{"compound": "α-cristobalite SiO2(101) with 4.9 single silanols per nm²", "system": "band of the Mo-O stretch of O bonded to Mo (one mode per cell) at the reacting site before the step O-MoOCl3* + H2S → O-MoOCl2(SH)* + HCl (earlier: MoOCl4 binds at O-H and loses Cl as HCl), 1.6 nm² cell", "method": "rev-vdW-DF2", "mean length of the stretching bonds [Å]": 1.666}